[r²SCAN] Ag1 Li3 (Fm-3m, No. 225) (remark: doubtful: it includes the strain energy of another functional's geometry): formation energy = -0.11 eV per atom